Computed values

bare monoclinic ZrO2(-111), surface Zr atom (bonded to 6 O and H, and to N of the adsorbate; 1.3 Å below the adsorbate-free surface's top heavy atom) beside the adsorbed product of the step SiMe3(NMe2) → SiMe3* + NMe2*, coverage 0.75 per nm² by PBEsol ΔSCF on r2SCAN+rVV10 geometries (remark: its lab check passed, but had no case like this; its calibration, in a metal, may not carry over; the product may have lower forms; less sure for a transition metal in a compound) -> core-level Zr 3d5/2 binding energy (from the vacuum level of the adsorbate-free surface, calibrated to one measured line) 186.27 eV
amorphous InGaZnO4, Ga atom (bonded to 4 O at 1.80 to 1.92 Å), defect-free, quenched sample 2 by r2SCAN with semicore states (remark: such values missed their lab check; a learned potential made the glass) -> quadrupole coupling C_Q of ⁷¹Ga 22.3 MHz
Be on Ti's site in amorphous Ti42C17N41, mean over sites by r2SCAN (remark: not checked against measurements; a learned potential made the glass; sites were chosen for an easy hop of the host's atom) -> barrier to hop into a neighbouring Ti vacancy 0.80 eV
decomposition SiH3F* → SiH2F* + H* over Ni-terminated δ-Ni2Si(100), indexed with b < a < c by rev-vdW-DF2 (remark: this method missed its lab check; it probably has a faster way to split) -> activation barrier from the adsorbed reactant 0.20 eV, energy of the transition state relative to the gas-phase reactant -1.60 eV
the gas-phase reaction TiCp(OH)3 → TiCp(OH)2 + OH by a collision-limit estimate on r2SCAN-D4//PBE0-D3(BJ) (remark: not checked against measurements) -> log10 of an upper bound on the high-pressure rate constant in s⁻¹ (200 °C) -26.7, log10 of an upper bound on the high-pressure rate constant in s⁻¹ (300 °C) -18.9, log10 of an upper bound on the high-pressure rate constant in s⁻¹ (400 °C) -13.5
gaseous Fe(CO)3(NH3)⁺, quartet, cation of: amminetricarbonyliron by r2SCAN-D4//ωB97X-D3(BJ) (remark: a ground state's spin is unsure) -> electronic energy of the doublet relative to the quartet -0.24 eV
amorphous indium gallium zinc oxide with an atomic ratio of In:Ga:Zn = 3:1:1, In atom (bonded to 5 O; 3.88 Å from the defect) at interstitial H (charge +1; as a hydroxyl; nearest metals Ga at 2.6 Å, In at 2.6 Å, In at 2.6 Å, In at 3.0 Å and Zn at 3.2 Å) by r2SCAN (remark: such values missed their lab check, which had only other elements; a learned potential made the glass) -> quadrupole coupling C_Q of ¹¹⁵In 149 MHz, field-gradient asymmetry η 0.86
the transition state for diffusion of N into the Ru(0001) surface, the most weakly bound atom of an adsorbed layer of 10.5 N atoms/nm² (6 per cell), with the others left on the surface, between its most stable site up to 2.15 Å deep and that 2.15 to 4.3 Å deep by rev-vdW-DF2 -> height of N above the clean surface's top atoms -2.81 Å, distance from N to the nearest Ru 1.84 Å, distance from N to the nearest other N of the layer 4.35 Å, Bader charge of N -0.92 e
amorphous TiO2 with 4.1×10¹⁴ OH/cm², (ethylcyclopentadienyl)(pyrrolyl)ruthenium adsorbed, 1.46 nm² supercell by optB88-vdW//r2SCAN+rVV10 (remark: not checked against measurements; one patch of a glass that a learned potential made) -> molecular adsorption energy (negative if bound) -1.85 eV
β-gallia, vacant O lattice site, 3-fold O site with 2 tetrahedral Ga neighbors, q = +2 by r2SCAN + T-matrix (remark: not checked against measurements; the defect's scattering is probably a little low; a weak resonance can come from the cell's size; a lower structure may have been missed; this charge state may not be the stable one) -> resonant phonon-scattering frequency 2.1 THz
hexagonal TaN (tantalum(III) nitride) (P-6m2, #187), F in an interstitial position, lowest-energy site, F coordinated by 3 Ta and 6 N, F from HF with H2 as by-product by RPBE on rescaled r2SCAN geometries (remark: not checked against measurements) -> solution energy (without zero-point energy) 4.23 eV, solution energy (with zero-point energy from r2SCAN) 4.24 eV
ionizing electron–molecule collision e + Ru(CO) → CO + Ru⁺ + 2e in the gas phase by ωB97M-V//ωB97X-D3(BJ) (remark: not checked against measurements; an atom's spin-orbit lowering may be too small) -> thermochemical threshold energy at 0 K 8.79 eV
slab model of the orthorhombic Pca21 HfO2 (100) surface (free-standing, 5 cation layers), polar axis along c, clean surfaces by r2SCAN+rVV10 (remark: not checked against measurements) -> effective coordination number in cation layer 1 (counted from the surface, mean of both faces) 4.8, effective coordination number in cation layer 2 (counted from the surface, mean of both faces) 6.1, effective coordination number in cation layer 3 (counted from the surface, mean of both faces) 6.4
layered hexagonal (held flat) Al0.67Sc0.33N with La on 16.7% of the cation sites, clamped to the wurtzite phase's (0001) plane at +2% biaxial strain, one quasi-random Al24Sc16La8N48 cell by r2SCAN+rVV10 -> volume per cation site 24.81 Å³, c/a ratio 1.353, mean in-plane stress (positive if tensile) -7.4 GPa
CuInP2S6-type monolayer of CuInP2S6 in its polar form, the polar form is taken with its dipole pointing up, in an applied vertical field D/ε0, positive upward, atoms held fixed by r2SCAN+rVV10 (remark: not checked against measurements) -> out-of-plane electronic polarizability per area over ε0 (slope of the potential step against the field) 5.09 Å
amorphous Si3N4 surface with 4.3 F/nm² and 4.3 NH/nm², etch step (*N)2SiF2 + HF(g) + NH3(g) → (*N)SiF3 + *NH + NH3(g) (HF breaking the Si-N back bond, with NH3 as the proton's relay; once the site has reacted with 1 HF), Si site with initial bond lengths Si-F 1.58, 1.58 Å and Si-N 1.72, 1.74 Å, breaking the 1.72 Å bond, 1.16 nm² cell by r2SCAN+rVV10 (remark: one patch of a glass that a learned potential made; one site of one small amorphous model; the surface is metastable, as it has a lower form) -> highest occupied level of the slab (before the step, relative to vacuum) -6.28 eV, lowest unoccupied level of the slab (before the step, relative to vacuum) -2.10 eV